Simulation summary

crystal & symmetry & case & functional & remark & result \\
\hline
amorphous SiO$_{2}$ with 4.1×10¹⁴ OH/cm² & - & reaction [C4H10O3P]* + Mo(CO)6 → [C4H10O3P]Mo(CO)5* + CO at a full inhibitor layer of butylphosphonic acid (bound by BuPO3H2 + OH* → PC4H10O3* + H2O; 3.4 per nm²), less one molecule per cell,, in-plane cell area 1.45 nm², pressure of the gas 10 Pa & transition-state theory on optB88-vdW//r2SCAN+rVV10 & not checked against measurements; one patch of a glass that a learned potential made; the separated products may be too high; the slab has a lower form; with estimated vibrations & Arrhenius activation energy of the gaseous product's desorption step, 250 °C 0.16 eV; log10[k$_{des}$(product) (s⁻¹)] at 250 °C 12.0 \\
first transition state in the aqueous cleavage of the Si-O bond of SiH(OSiH3)2-OSiH3 (a cluster model of hydrogen silsesquioxane) by acid hydrolysis with H3O⁺ & - & 3 further explicit waters, etchant at 1 mol/L, associative path; at this point: Si-O forms and H transfer & B3LYP-D4/C-PCM & - & distance between the central Si and the leaving O 1.631 Å; imaginary-mode frequency ν$_{i}$ (magnitude) 473 cm-1; silicon–oxygen separation along the forming bond 1.990 Å; ∠(incoming group···central atom–leaving group) 91 ° \\
NbAs & I41md & free-standing 0.59 nm thick (001) film, 4 atomic layers, unlike faces with the top one Nb-terminated, with 8.3 O atoms/nm² adsorbed in an ordered layer on the top face, 300 K, current along the more conductive in-plane <100> axis & PBEsol on rescaled r2SCAN geometries & not checked against measurements & ballistic conductance per unit width for a Fermi level shift of -0.2 eV 3.48 G₀/nm; ballistic conductance per unit width for a Fermi level shift of -0.1 eV 3.76 G₀/nm; ballistic conductance per unit width for a Fermi level shift of +0.1 eV 4.07 G₀/nm; ballistic conductance per unit width for a Fermi level shift of +0.2 eV 4.12 G₀/nm \\
WSe$_{2}$ (4 layers, stacked AbA BcB CaC AbA) & - & stacking order: bottom → top, anions: uppercase, applied field: D/ε0 out of plane, positive direction: up, geometry: fixed, step: top vacuum − bottom vacuum, bare field drop: excluded & DFT (LDA) & not checked against measurements & potential jump in a -2 V/nm applied perpendicular field -4698.5 mV; potential jump in a -1 V/nm applied perpendicular field -2448.4 mV; potential jump in a -0.4 V/nm applied perpendicular field -1098.4 mV; potential jump in a 0 V/nm applied perpendicular field -198.3 mV; potential jump in a 0.4 V/nm applied perpendicular field 701.8 mV; potential jump in a 1 V/nm applied perpendicular field 2051.7 mV \\
a-Si$_{4}$O$_{5}$N$_{2}$ & - & one NH3 molecule & transition-state theory on rev-vdW-DF2 on r2SCAN+rVV10 geometries & not checked against measurements; a learned potential made the glass; may hold only below about 10^-3 Pa; uncertain by an order of magnitude or more; a real film may be far more permeable; in some cells a lower path may be missing, or one of the path's saddles is unconfirmed, so the barrier may be too low & decadic logarithm of the gas permeability coefficient in mol/(m s Pa), low-concentration limit, 25 °C, median of 5 model cells -33.9 \\
amorphous In-Ga-Zn oxide (In:Ga:Zn = 1:1:2) & - & O atom (neighbours Ga at 1.84 Å (which has 4 O), Zn at 2.03 Å (4 O), In at 2.22 Å (5 O), Zn at 2.25 Å (4 O); 3.79 Å from the defect) at an O vacancy holding one H (charge -1; as H on metal; the missing O was bonded to 2 In and 2 Zn; nearest metals Zn at 1.6 Å, In at 1.9 Å, Zn at 2.3 Å, In at 2.8 Å and Zn at 3.5 Å) & LAK ΔSCF on r2SCAN geometries & not checked against measurements; a learned potential made the glass; metals trap two of the electrons, and in HSE06 such forms are almost never as stable as charge +1; without the cell's charged background, about 0.2 eV higher per unit of positive charge & O 1s core-level shift (CLS) from the mean O binding energy in the pristine film 0.39 eV \\
gaseous SiH2ClNHC(CH3)3 & - & - & ωB97X-D3(BJ) & - & dipole moment 2.38 D \\
MeOH adsorbed on chlorinated monoclinic HfO2(-111), with 2.3 terminal Cl and 6.9 bridging Cl per nm² & - & molecular adsorption, coverage 0.76 nm⁻² & r2SCAN+rVV10 & - & adsorption-induced deformation energy of the surface 0.59 eV; adsorbate contribution to the deformation energy 0.03 eV; ΔE$_{int}$ of the deformed adsorbate and slab -1.15 eV; nonlocal dispersion component of E$_{ads}$ -0.22 eV; ΔZPE_ads 0.08 eV; highest-frequency harmonic mode of the adsorbate 3451 cm-1 \\
bixbyite In2O3 & Ia-3 & W on In's site, charge +3, on the In site with 6 O at 2.13 to 2.23 Å, atom: O with 1 W at 1.88 Å and 3 In at 2.32 to 2.43 Å, 1.9 Å from the defect & DFT-r2SCAN & - & ground-state q$_{Bader}$(O) -1.18 e; O Bader charge variation ΔQ with respect to the perfect lattice 0.11 e \\
baddeleyite-type TiO2 with 2 Hf for Ti in 8 formula units & - & single stress-free SQS cell, P1 & r2SCAN+rVV10 & not checked against measurements; the baddeleyite-type cell's phonons weren't tested & length of the shortest cell axis 4.868 Å; intermediate lattice parameter 4.948 Å; length of the longest cell axis 5.086 Å; unit-cell volume per formula unit (V/Z) 30.21 Å³; maximum atomic displacement from ideal positions 0.11 Å \\
Ta & Im-3m & C migration by the interstitial mechanism, at the highest saddle for diffusion in three dimensions, C next to 4 Ta & DFT-r2SCAN & - & lower vibrational energy ħω of C perpendicular to the migration path (host atoms fixed) 82 meV; energy ħω of the higher of the two C modes transverse to the diffusion path (frozen lattice) 82 meV \\
elementary step SiF$_{3}$CH$_{3}$* + * → SiF$_{2}$CH$_{3}$* + F* on W(110) & - & - & r2SCAN+rVV10//rev-vdW-DF2 & not checked against measurements & reaction energy with each species adsorbed separately -0.77 eV \\
the aqueous cleavage of the Si-C bond of Si(OSiH3)3-CH3 (a cluster model of a low-k organosilicate) by water & - & 3 further explicit waters, in pure water, associative path & DLPNO-CCSD(T)/CBS//B3LYP-D4 plus ωB97M-V/SMD solvation & this method missed its lab check & complexation free energy at 25 °C (reactant complex minus separated reactants) 29.9 kJ/mol; G(TS1) − ΣG(isolated reactants) at 25 °C (Si–O bond formation and 2 H transfers) 132.0 kJ/mol; Gibbs free energy of TS2 (Si–C bond cleavage with H transfer) relative to the separated reactants at 25 °C 220.9 kJ/mol; relative Gibbs energy of the post-reaction complex (25 °C, separated reactants as zero) -64.7 kJ/mol \\
TaNBr_ad → TaBr_ad + N_ad on TaN(10$\bar{1}$1) (ε phase, N termination) & - & - & RPBE//rev-vdW-DF2 & the saddle has no imaginary mode on a rigid slab & activation energy from the adsorbed reactant 1.36 eV \\
the gas-phase dissociation GaCpCl2 → GaCpCl + Cl & - & - & PBE0-D3(BJ)//ωB97X-D3(BJ) & not checked against measurements & bond dissociation energy D_0 4.09 eV \\
gas-phase dissociative ionization e⁻ + ZnCl(NEtMe) → Zn(NEtMe)⁺ + Cl + 2 e⁻ & - & - & B2GP-PLYP-D3(BJ)//ωB97X-D3(BJ) & not checked against measurements & thermochemical threshold E$_{th}$(0 K) 11.74 eV \\
gaseous Nb(OEt)4⁺ & - & singlet, cation of: tetraethoxoniobium & ωB97X-D3(BJ) & - & distance from central Nb to ligand O 1.817 Å; smallest angle subtended at niobium by two bonded oxygen atoms 109 °; max. bond angle O-Nb-O 110 ° \\
reaction Mo(N(CH3)2)4* + O* → Mo(CH3NCH2)(N(CH3)2)3* + OH* on Mo(110) precovered with 9.1 O per nm² & - & lateral cell area: 1.75 nm² & r2SCAN+rVV10//rev-vdW-DF2 & the same calculation in rev-vdW-DF2 missed its lab check on clean surfaces' barriers & energy barrier measured from the isolated adsorbed reactants 1.24 eV \\
Li single atom + V_Se(top) in free-standing 1T-HfSe$_{2}$ monolayer & - & in its adsorbed configuration, reached from the upper face & r2SCAN+rVV10 & the spin state depends on the k-mesh & Hirshfeld spin population of Li, N↑ − N↓ 0.00 μ_B; total magnetic moment 1 μ_B \\
gaseous GeMe2(OMe)⁻ & - & singlet, anion of: methoxodimethylgermanium & ωB97X-D3(BJ) & - & Hirshfeld charge on Ge -0.05 e; lowest net Hirshfeld charge of an individual CH₃ ligand -0.28 e; most positive Hirshfeld partial charge among the CH3 ligands -0.27 e; Hirshfeld charge on the methoxy ligand -0.40 e \\
gaseous PdOBr⁻ & - & triplet, anion of: bromooxopalladium & PBE0-D3(BJ)//ωB97X-D3(BJ) & the singlet is spin-contaminated, so the true gap is probably about twice this & singlet–triplet electronic energy gap (E$_{S}$ − E$_{T}$) 0.41 eV \\
regular Si-O bond near the interface of nitrided SiO2 on 4H-SiC(11-20) & - & 0.7 Å into the amorphous SiO2 from interface 1, total charge 0, reaction: Si-O + HF → Si-F + H-O & HISS & one path at one site in one model; an end point may not be fully relaxed; the path dips below its end; not checked against measurements & E$_{a}$,rev 0.19 eV; ΔE = E$_{final}$ − E$_{initial}$ 0.99 eV \\
Rh$_{5}$Sc$_{3}$B$_{2}$ & P4/mbm & r2SCAN-relaxed structure & DFT-HSE06 & - & ρλ along the a axis at constant λ 32.6 ×10⁻¹⁶ Ω m²; ρλ along the c axis at constant λ 11.5 ×10⁻¹⁶ Ω m²; ρλ (constant λ, from direction-averaged σ) 20.3 ×10⁻¹⁶ Ω m² \\
amorphous InGaZnO4 & - & O atom (bonded to 1 Ga and 2 Zn; to 1 In, 1 Ga and 2 Zn without the defect; 2.96 Å from the defect) at an O vacancy holding one H (charge +1; as H on metal; the missing O was bonded to 1 Ga and 2 Zn; nearest metals Ga at 1.7 Å, Zn at 2.2 Å, Zn at 2.3 Å, Ga at 3.2 Å and Ga at 3.4 Å) & DFT-r2SCAN & such values missed their lab check; a learned potential made the glass; the sign means little, as η is near 1 & NQCC C_Q for ¹⁷O 3.65 MHz; EFG asymmetry parameter η 0.90 \\